Simulation summary

InSc5N6 (space group No. 164) was studied in DFT (r2SCAN), where its orientationally averaged effective hole mass (harmonic average) equals 0.399 mₑ, its Hill-averaged shear modulus GH equals 147.8 GPa, its Young's modulus (Voigt–Reuss–Hill average) equals 358.8 GPa, its stiffness matrix element C11 equals 428.0 GPa and its stiffness matrix element C12 equals 107.8 GPa. Within rSCAN, NbTa3N4O4 (space group No. 8) (remark: doubtful) is found to have an orientationally averaged effective hole mass (harmonic average) of 1.153 mₑ. zinc-blende ZnS was studied in DFT (LDA), where its bulk elastic modulus equals 86 GPa. In the lab, ZnS (F-43m) shows a bulk modulus of 75 GPa (zincblende). hexagonal SnPt (-1.5% [0001] uniaxial strain) was studied in DFT (PBEsol), where its density of states within about 0.2 eV of the Fermi energy equals 0.362 states/eV per atom, its avg. Fermi velocity vF equals 10.15 10⁵ m/s, its total energy per atom referenced to zero strain equals 4.011 meV per atom and its uniaxial tensile stress (negative in compression) equals -4.188 GPa. CrLiNaO4 (space group No. 63) was studied in DFT (PBEsol), where its unit cell dimension a equals 6.082 Å, its unit-cell edge length b equals 9.025 Å, its unit-cell parameter c equals 6.358 Å, its crystal density equals 2.777 g cm⁻³, its mean nearest-neighbour distance equals 1.795 Å and its d_min(Li–first shell) equals 1.973 Å. Within PET-OMat-S (machine-learned potential), PtNiGeSi (space group Pm) is found to have a bulk elastic modulus of 146 GPa. Within MACE-MPA-0 (machine-learned potential), GaInP2 (space group No. 31) is found to have a volume per atom of 23.7 Å3/atom. Within PBE+U, CuGd3SiS7 (space group No. 173) is found to have a volume per atom of 20.8 Å3/atom.